With MACE-MPA-0 (machine-learned potential), we obtain for cubic Sr2LaFeO6 [No. 225] (remark: not the ground state) a bulk modulus of 113 GPa.
With DFT-HSE06, we obtain for triclinic GaPTe2Se2 [No. 1] a bulk modulus of 17 GPa.
Calculations on rhombohedral YSc2Pd4Zn [No. 166] with DFT-PBEsol yield a bulk modulus of 102 GPa.
With DFT-PBEsol, we obtain for orthorhombic MgCd2SSe2 [No. 71] a bulk modulus of 74 GPa.
With DFT-PBEsol, we obtain for tetragonal ordered Pd3PtZn1.5Cd0.5 [No. 107] a bulk modulus of 185 GPa.
Calculations on tetragonal BaAuIn2Ge [No. 107] with DFT (LDA) yield a bulk modulus of 65 GPa.
Calculations on rhombohedral ordered Mg0.25Hg0.25Zn0.5S [No. 160] with PET-OMat-S (machine-learned potential) yield a bulk modulus of 59 GPa.
Calculations on In6AsP5 [P31m] with GFN1-xTB (tight binding) yield a bulk modulus of 65 GPa.
Calculations on monoclinic V3Si5Ge [No. 5] with PET-OMat-S (machine-learned potential) yield a bulk modulus of 168 GPa.
With DFT-r2SCAN, we obtain for TaWMo4RuIr [Pmm2] a bulk modulus of 289 GPa.
With SevenNet-l3i5+D3(BJ) (machine-learned potential), we obtain for monoclinic ordered Sn0.25Ge0.75Se2 [No. 5] (remark: doubtful: it relaxed to a cell whose proportions differ from the given one's by over 8%) a bulk modulus of 18 GPa.
Calculations on orthorhombic FeOsAl4 [No. 26] with PET-OMat-S (machine-learned potential) yield a bulk modulus of 147 GPa.
Calculations on orthorhombic Ba3Pd2Ga2 [No. 71] with DFT-PBEsol yield a bulk modulus of 36 GPa.
With PET-OMat-S (machine-learned potential), we obtain for monoclinic BiSb3S6 [No. 11] a bulk modulus of 22 GPa.
With DFT (LDA), we obtain for tetragonal Mg3Au2In [No. 123] a bulk modulus of 75 GPa.
Calculations on Au4SiO4 [P42/n] with SevenNet-l3i5+D3(BJ) (machine-learned potential) (remark: doubtful: it relaxed to a cell whose proportions differ from the given one's by over 8%) yield a bulk modulus of 111 GPa.
With PET-OMat-S (machine-learned potential), we obtain for Pd4NiIn5 [P4/mmm] a bulk modulus of 105 GPa.
With MACE-MPA-0 (machine-learned potential), we obtain for orthorhombic Mn3Fe5 [No. 25] a bulk modulus of 217 GPa.
Calculations on tetragonal HgMoIr2 [No. 123] with DFT-r2SCAN yield a bulk modulus of 226 GPa.
With PET-OMat-S (machine-learned potential), we obtain for orthorhombic MgZn2S2Se [No. 44] a bulk modulus of 59 GPa.
Calculations on monoclinic Zr6CN3 [No. 5] with DFT-PBEsol yield a bulk modulus of 187 GPa.
Calculations on tetragonal MgBePbGeP4 [No. 82] with SG4 yield a bulk modulus of 71 GPa.
Calculations on cubic NbVW2 [No. 216] with MACE-MPA-0 (machine-learned potential) yield a bulk modulus of 287 GPa.
Calculations on monoclinic Ca2ZnNSb [No. 11] with DFT-PBEsol yield a bulk modulus of 56 GPa.
Calculations on orthorhombic Au4LiPd2 [No. 71] with DFT-PBEsol yield a bulk modulus of 152 GPa.
Calculations on hexagonal SrMg5 [No. 191] with DFT-HSE06 yield a bulk modulus of 30 GPa.
With r2SCAN+D3(BJ), we obtain for monoclinic zirconium trisulfide (ZrS3) [No. 11] a bulk modulus of 44 GPa.
With EAM (force field), we obtain for FeCoPt [Imm2] a bulk modulus of 194 GPa.
With MACE-MPA-0 (machine-learned potential), we obtain for monoclinic SrCaYO3 [No. 12] a bulk modulus of 87 GPa.
With PET-OMAD-S (machine-learned potential), we obtain for monoclinic Ru3PtZn [No. 15] a bulk modulus of 267 GPa.
With PET-OMat-S (machine-learned potential), we obtain for MnTiVS4 [Cm] a bulk modulus of 45 GPa.
Calculations on orthorhombic GeSeTe [No. 25] with rVV10 yield a bulk modulus of 30 GPa.